ωB97M-V//ωB97X-D3(BJ) run on gas-phase dissociation Ir(MeCp)2⁻ → Ir(MeCp)⁻ + MeCp (remark: not checked against measurements) finished: dissociation energy at 0 K = 3.90 eV
PBEsol run on TiO₂ crystallized in the anatase phase, stress-free, space group I41/amd (remark: not checked against measurements) finished: lowest Γ-point optical phonon frequency (24-atom cell, no LO-TO splitting) = 69 cm-1, highest optic-mode wavenumber at the Brillouin-zone centre (cell of 24 atoms, LO–TO splitting omitted) = 807 cm-1
RPBE on r2SCAN geometries run on Mo (molybdenum) in Im-3m, cubic, Mo-site W at the energy barrier top for 1/2[11-1] shear on (112) (remark: not checked against measurements) finished: ΔE_seg (site adjacent to the fault plane, nearest position, negative = segregation favored) = 0.085 eV, segregation energy at the lowest-energy site near the fault (negative = bound) = 0.021 eV
DD-RSH-CAM run on alpha-Ga2O3 in R-3c, interstitial F (remark: a lower state may be missing; a further charge may be stable; this method missed its lab check) finished: q_max (stable charge states) = 3 e, lowest stable defect charge state = -1 e
r2SCAN+rVV10 run on isolated slab with 8 metal-atom layers built from bulk P21/c HfO₂ in the (110) orientation, with 1 × (3 O replaced by 2 N) on each face per 38 Å² cell (remark: not checked against measurements) finished: d_1,2 (cation layers numbered from the surface, mean of both surfaces) = 1.351 Å, d_2,3 (cation layers numbered from the surface, mean of both surfaces) = 2.131 Å, d_3,4 (cation layers numbered from the surface, mean of both surfaces) = 1.483 Å, d_4,5 (cation layers numbered from the surface, mean of both surfaces) = 2.132 Å
r2SCAN+rVV10 run on (101) surface of α-cristobalite SiO₂ with 4.9 Q³ silanols/nm², band of the O-H stretch of hydrogen-bonded OH bonded to Si (one mode per cell) at the reacting site after the step O-H* + InMe3 → O-InMe2* + CH4, 1.6 nm² cell (remark: such values missed their lab check in r2SCAN+rVV10; the product may have lower forms) finished: harmonic frequency ω = 3516 cm-1, harmonic wavenumber with deuterium substituted for hydrogen = 2564 cm-1
PBEsol ΔSCF on r2SCAN+rVV10 geometries run on pristine ruthenium (0001) substrate, Ru atom (in C5H5Ru; bonded to 5 C, and to 3 Ru of the surface) of the adsorbed product of the step RuCp2 → Ru(C5H5)* + C5H5*, coverage 0.99 per nm² (remark: not checked against measurements; the product may have lower forms; less sure for a transition metal in a compound) finished: core-level Ru 3d5/2 binding-energy shift (relative to Ru bonded to 10 C in gaseous RuCp2, after adding the adsorbate-free surface's work function) = -0.75 eV
RPBE on r2SCAN geometries run on Ag on Ta's site in amorphous Ta4N5, mean over sites (remark: not checked against measurements; a learned potential made the glass; only 1 site gave a value; sites were chosen for an easy hop of the host's atom) finished: migration energy for exchange with a neighbouring Ta vacancy = 1.18 eV
r2SCAN+rVV10 run on clean (111) surface of copper, H2 adsorbed on a full inhibitor layer of 3-hexyne (bound by hexyne → C6H9* + ½ H2; 2.7 per nm²), 1.48 nm² cell finished: d(H_ads–Cu_surf), shortest = 2.96 Å, total Bader charge of the adsorbed molecule = -0.02 e
ωB97M-V run on gas-phase reaction CoCp(C2H4)2 + NH3 → Co(NH2)(C2H4)2 + CpH (remark: spin-contaminated) finished: size of the imaginary frequency along the reaction coordinate at the transition state = 1054 cm-1, d(N-H) of the breaking bond in the transition state = 1.513 Å, d(Co-C) of the breaking bond in the transition state = 3.231 Å, r‡(C···H), forming = 1.278 Å, r‡(Co···N), forming = 1.950 Å
HSE06 ΔSCF on r2SCAN+rVV10 geometries run on bare Si(100), with buckled dimers (p(2×2)), C atom (in CH3Cl2Si; bonded to 3 H and Si) of reacted SiMeCl3 (split into CH3Cl2Si (on Si) and Cl (on Si)), coverage 0.85 per nm² (remark: not checked against measurements; other products may be lower) finished: core-level C 1s binding-energy shift (relative to C bonded to 3 H and Si in gaseous SiMeCl3) = -1.49 eV
PBEsol on r2SCAN+rVV10 geometries run on isolated slab with 6 metal-atom layers built from bulk ferroelectric Pca21 Hf₀.₅Zr₀.₅O₂ in the (100) orientation, polar axis c, Hf and Zr in alternate planes, 1×2 cell, bare, doped with 1 Si for Hf per 51 Å² cell, dopants in the middle layers (remark: not checked against measurements; includes the doped film's leaving its phase; its sign can depend on which middle layer the dopants took) finished: vacuum-level offset relative to its undoped value (high-E_vac face minus low-E_vac face, labelled prior to doping) = -0.04 eV
r2SCAN+rVV10 run on zinc blende AlN with Mg on 4.17% of the cation sites and Zr on 4.17% of the cation sites, stress-free, one quasi-random Al44Mg2Zr2N48 cell (remark: not checked against measurements) finished: energy relative to the wurtzite-type (B4) structure = 66.5 meV per formula unit
rev-vdW-DF2 run on β-Si₃N₄(0001) with 6.0 NH₂/nm² and 6.0 NH/nm², band of the umbrella of CH3 bonded to Si (2 modes per cell) at the reacting site after the step N-H* + SiMe2(NMe2)2 → N-SiMe2(NMe2)* + HNMe2, 1.5 nm² cell (remark: such values missed their lab check in r2SCAN+rVV10; the product may have lower forms) finished: harmonic band position averaged over modes with intensities as weights = 1233 cm-1
PBE0-D3(BJ)/SMD//B3LYP-D4 run on Al–N bond cleavage in Al(OH)₂(H₂O)-NHAl(OH)₂(H₂O) (AlN cluster model) by acetic acid in aqueous solution, 3 further explicit waters, etchant at 1 mol/L, a path on which the metal first binds the new group (remark: this method missed its lab check; the metal has fewer neighbors than in many solids, so may react far more easily than its film; the metal may hold too few waters; ωB97M-V's barriers on metals are below measured ones; forms with a further bridge, which can be much lower, were left out) finished: Δ‡G at 25 °C (greatest increase from the reactants or any preceding local minimum) = 48.1 kJ mol⁻¹, decadic logarithm of the Eyring–Polanyi rate per bond in s⁻¹ at 25 °C with etchant at 1 mol dm⁻³ = 4.4
ωB97M-V//r2SCAN+rVV10 run on pristine α-Al₂O₃(0001), etch step *Al + *OH + HF(g) → *Al-F + H2O(g) (HF turning OH into H2O; once the site has reacted with 1 HF), 1.37 nm² cell (remark: not checked against measurements; a better way to the gas may need less; a surface atom is also pulled from its site) finished: energy of the desorbed gaseous product relative to its adsorbed state = 1.33 eV
ωB97M-V/SMD//B3LYP-D4 with no outer waters run on formation of [Ru(C₃H₄N₂)(H₂O)₅]³⁺ from [Ru(H₂O)₆]³⁺ and C₃H₄N₂ in water with loss of H₂O, ligand, in any protonation state: imidazole (remark: this method missed its lab check; the method's mean absolute error on like measurements is 8.1 log units) finished: binding constant expressed as log10 K at 25 °C = 12.0, standard Gibbs free energy of reaction at 25 °C = -68.3 kJ mol⁻¹
r2SCAN+rVV10 run on clean RuAl(110) slab, Cl atom (bonded to Al and 2 Ru of the surface; one of 2 alike) of reacted PCl3 (split into P (on Al and Ru) and 3 × Cl (on Al and Ru)), coverage 1.00 per nm² (remark: other products may be lower) finished: length of the Cl-Al bond to the substrate = 2.39 Å, shortest Cl–Ru_surf bond distance = 2.48 Å, maximum bond length r_max(Cl–Ru_surf) = 2.51 Å, z − z(top heavy atom of the adsorbate-free surface) = 1.9 Å
rev-vdW-DF2//r2SCAN+rVV10 run on clean (110) surface of tungsten, reaction [CH2O]* + Mo(NtBu)2(NMe2)2 → NMe2* + [CH2O]Mo(NtBu)2(NMe2)* (Mo(NtBu)2(NMe2)2 = bis(tert-butylimido)bis(dimethylamido)molybdenum) at a full inhibitor layer of trimethoxy(propyl)silane (bound by Si(nPr)(OMe)3 → SiC5H13O2* + CH2O* + ½ H2; 2.0 per nm²), 1.48 nm² cell (remark: not checked against measurements) finished: reaction energy from the separated reactants to the adsorbed products = 1.35 eV
r2SCAN+rVV10 run on α-germanium telluride in R3m, rhombohedral, O_Te finished: Bader charge of the O atom in charge state 0 = -1.25 e
HSE06 run on a Si dangling bond (backed by three Si) near the interface of La-doped HfO2/SiO2 on Si(001), 0.7 Å into the Si from interface 4, the lower (001) face of Si against SiO2 (remark: one site in one model; this method failed its lab check) finished: defect level for the vertical transition from charge +1 to 0, measured from the silicon valence band edge = 0.38 eV, relaxation energy after the vertical transition from charge +1 to 0 = 0.24 eV, defect level for the vertical transition from charge 0 to +1, measured from the silicon valence band edge = -0.15 eV, relaxation energy after the vertical transition from charge 0 to +1 = 0.30 eV, configuration-coordinate difference ΔQ between the +1 and 0 charge states = 2.5 amu^½ Å
r2SCAN on rescaled PBEsol geometries run on Pt (platinum) in Fm-3m, cubic, unsupported 1.8-nm-thick nanosheet with (110) faces, made, 13 atomic layers, 300 K, current along [001] (remark: not checked against measurements) finished: Sharvin conductance per unit width = 36.7 G₀/nm, area-normalized ballistic conductance = 1.57 ×10¹⁵ S/m², ballistic G/A as a fraction of the bulk value = 0.758, CRTA conductivity divided by the bulk value at identical τ = 0.583
CCSD(T)//PBE0-D3(BJ) run on gas-phase reaction ZnH(NMe2) → Zn + HNMe2 (remark: not checked against measurements) finished: one-step enthalpy of the transition state relative to the reactants at 298 K = 228.8 kJ mol⁻¹
HSE06+rVV10 on r2SCAN+rVV10 geometries run on one Hf atom on free-standing graphene with a six-atom hole (one ring) (remark: the same calculation in r2SCAN+rVV10 missed its lab check) finished: binding energy at the most stable site, relative to the free atom (positive = bound) = 10.58 eV, energy relative to an adatom on the pristine sheet at its deepest site = -8.95 eV
rev-vdW-DF2 run on interstitial boron just below the silicon-terminated (111) surface of CoSi₂, 2.0 B atoms/nm², most stable site 2.58 to 5.16 Å deep finished: maximum displacement of the host atoms = 0.77 Å, host strain energy E_strain = 1.41 eV
r2SCAN run on Nb₃Al (triniobium aluminide) in Pm-3n, cubic, Alᵢ (remark: the lattice has imaginary phonons in one or more functionals; a host atom left its site as it relaxed; may depend on the cell's size) finished: relaxation volume V_rel calculated with a supercell of 216 lattice sites = 20.8 Å3, minimum interatomic distance between the defect atom and Nb = 2.48 Å, Bader charge on the Al point-defect atom = -0.23 e
r2SCAN run on amorphous In-Ga-Zn oxide (In:Ga:Zn = 5:1:3), Zn atom (bonded to 4 O at 1.92 to 2.13 Å), defect-free, quenched sample 2 (remark: such values missed their lab check; a learned potential made the glass) finished: C_Q(⁶⁷Zn) = 21.9 MHz, electric-field-gradient (EFG) asymmetry η = 0.43
HSE06 run on GaN (gallium nitride), Si_Ga-Va_N complex, net spin 1 μB at charge +3 and 0 μB at charge +2, in a metastable form at charge +3 (remark: one charge is never the lowest (negative U); the pair isn't bound at some charges) finished: configuration-coordinate difference ΔQ between the q = +3 and q = +2 equilibrium geometries = 3.00 amu^½ Å, maximum ionic displacement between the +3 and +2 charge states = 0.28 Å
harmonic transition-state theory on optB88-vdW//rev-vdW-DF2 run on surface reaction AlHCl_ads → AlH_ads + Cl_ads on single-crystal Ir(111) (remark: the same calculation in rev-vdW-DF2 missed its lab check on barriers; a bond is so stretched that an adsorbate may be little more than its pieces; the barrier may be far too high, as the path may not begin at the reactant's lowest pose) finished: log10 of the forward rate constant in s⁻¹ at 200 °C = -1.6, log10 of the forward rate constant in s⁻¹ at 300 °C = 0.9, log10 of the forward rate constant in s⁻¹ at 400 °C = 2.7
PBE0-D3(BJ)/SMD//B3LYP-D4 run on aqueous cleavage of the Si-O bond of Si(OH)-O at a corner of the cube Si8O12, whose other corners bear H (a cluster model of SiO2) by HF with H3O⁺, 3 further explicit waters, etchant at 1 mol/L, its parts already together, associative path (remark: this method missed its lab check; in ωB97M-V/SMD it lies below a neighboring minimum, so is no barrier from that side) finished: Gibbs free energy of the second transition state (H transfer) relative to the separated reactants at 25 °C = 48.0 kJ mol⁻¹
r2SCAN with semicore states run on a-InGaZnO₄, Ga atom (bonded to 4 O at 1.82 to 1.88 Å), defect-free, quenched sample 3 (remark: such values missed their lab check; a learned potential made the glass; the sign means little, as η is near 1) finished: NQCC C_Q for Ga-71 = -10.9 MHz
ωB97X-D3(BJ) run on gaseous V(OH)2, name: dihydroxovanadium finished: zero point energy (ZPE) = 0.696 eV, lowest normal-mode frequency (harmonic) = 57 cm-1, highest ν_harm = 4011 cm-1